Simulation summary

## bare Ge(100), with buckled dimers (p(2×2)), Zr atom (in C6H18N3Zr; bonded to 3 N, and to 2 Ge of the surface) of the adsorbed product of the step Zr(NMe2)4 → Zr(NMe2)3* + NMe2*, coverage 0.78 per nm²
r²SCAN ΔSCF on r²SCAN+rVV10 geometries results
remark: not checked against measurements; the product may have lower forms; less sure for a transition metal in a compound
initial-state part of the Zr 3d5/2 shift (relative to Zr bonded to 4 N in gaseous Zr(NMe2)4): 2.23 eV